Calculated properties

Compound, Space group, Method, Result
Hf4CO, P2_1/c, r2SCAN, (ρλ)_max (worst transport axis) 36.6 ×10⁻¹⁶ Ω m²
CuAu4Al, Cmmm, r2SCAN, unscreened Drude plasma energy 7.62 eV; smallest eigenvalue of the unscreened plasma frequency tensor 7.14 eV; localized surface plasmon resonance quality factor −ε1/ε2 at 633 nm 2.5; solar-weighted absorptance of an optically thick sample 19 %; visible light transmission (VLT) through a 10 nm film 40 %; spectral extent of optical hyperbolicity 0.00 eV
Ba2InF7, P2_1/c, r2SCAN, E_above_hull 4 meV/atom; energy of cohesion 4.95 eV atom⁻¹; mass per unit volume 5.40 g/cm^3
GeO2, I-4m2, r2SCAN, effective mass of electrons in the (001) plane 0.52 m0; me*[001] 0.53 m0
C24H20I2N4O10, P-1, r2SCAN + spin-orbit coupling, r2SCAN band gap with spin-orbit coupling 1.44 eV
ScTiAl4, F-43m, r2SCAN, reflectance at 450 nm 53 %; reflectance at 550 nm 61 %; reflectance at 633 nm 61 %; reflectance at 650 nm 61 %
Ti4GaSb, P4/mcc, r2SCAN, (ρλ)_max (worst transport axis) 26.1 ×10⁻¹⁶ Ω m²
ScVPt6, P4/mmm, r2SCAN + spin-orbit coupling, magnetocrystalline anisotropy K 1.72 MJ/m³; magnetocrystalline anisotropy (MCA) 1.3 meV per magnetic atom
CaPt4Zn8, I4/mmm, r2SCAN, Vzz(Ca) 1.58 ×10²¹ V/m²; ηQ(Ca) 0.00; magnitude of CQ(Ca) 1.56 MHz; highest zero-field quadrupole resonance frequency of the Ca nuclei 0.335 MHz
Nb2Rh3Pt, Cmmm, r2SCAN, ⟨ε2^inter⟩ (800–2500 nm) 45
SrFeO2Cl, C2/m, r2SCAN+U, volume 18.0 Å³ per atom
Sc2RhAl, Fm-3m, r2SCAN, electron occupation of the 3d subshell per scandium atom 1.8; occupied Sc 3d band center relative to the Fermi level -2.11 eV; electron occupation of the 4d subshell per rhodium atom 8.3; occupied Rh 4d band center relative to the Fermi level -2.74 eV; electron occupation of the 3p subshell per aluminum atom 2.6; occupied Al 3p band center relative to the Fermi level -2.46 eV
Sr2RuIrIn4, Amm2, r2SCAN, "plasma frequency ωp 3.89 eV; square root of the mean-square Fermi velocity 5.04 ×10⁵ m/s; bulk resistivity × electron mean free path 17.8 ×10⁻¹⁶ Ω m²; ħω_p,min 2.16 eV; largest principal value of ωp 4.76 eV; resistivity scaling figure of merit ρλ for the best axis 11.9 ×10⁻¹⁶ Ω m²"
Hf3MnB7, Cmcm, r2SCAN, electron occupation of the 5d subshell per hafnium atom 3.0; occupied Hf 5d band center relative to the Fermi level -3.88 eV; electron occupation of the 3d subshell per manganese atom 5.7; occupied Mn 3d band center relative to the Fermi level -2.93 eV; electron occupation of the 2p subshell per boron atom 2.5; occupied B 2p band center relative to the Fermi level -5.28 eV
Hf4Sn2CN, P-3m1, r2SCAN, mean Bader atomic volume of hafnium 14.0 Å³; mean Bader atomic volume of tin 26.7 Å³; mean Bader atomic volume of carbon 13.9 Å³; mean Bader atomic volume of nitrogen 12.4 Å³
Na2CaS3, P-1, r2SCAN, E_above_hull 79 meV/atom; energy of cohesion 3.60 eV atom⁻¹; mass per unit volume 2.13 g/cm^3
Pd6Cu5Se, Immm, r2SCAN, volume 13.7 Å³ per atom
BiAuF8, P2_1/m, r2SCAN+rVV10, conduction-band effective mass 2.20 m0
CaPd2Zn, R-3m, r2SCAN, electron occupation of the 4d subshell per palladium atom 9.6; occupied Pd 4d band center relative to the Fermi level -2.92 eV; electron occupation of the 3d subshell per zinc atom 10; occupied Zn 3d band center relative to the Fermi level -7.23 eV
MnAsS, Pmn21, r2SCAN, C11 90.7 GPa; C12 34.6 GPa; C13 37.6 GPa; C22 131 GPa; C23 50.0 GPa; C33 119 GPa
C10H10Br4Cl2CuN2, C2/c, r2SCAN+rVV10, formation energy from the elements -0.18 eV atom⁻¹
Hf2TiAs3, P-3m1, r2SCAN, formation energy from the elements -1.03 eV atom⁻¹
Ag6AuZn2, C2/m, r2SCAN, bulk modulus 106 GPa
NbIrIn, P-62m, r2SCAN, mean Bader atomic volume of niobium 14.5 Å³; mean Bader atomic volume of iridium 21.0 Å³; mean Bader atomic volume of indium 16.2 Å³